First-principles data

- GaNb<sub>3</sub>(PO<sub>4</sub>)<sub>6</sub> [R3]: r²SCAN average phonon frequency of the Ga atoms 228 cm^-1, average phonon frequency of the Nb atoms 273 cm^-1, average phonon frequency of the P atoms 649 cm^-1, average phonon frequency of the O atoms 512 cm^-1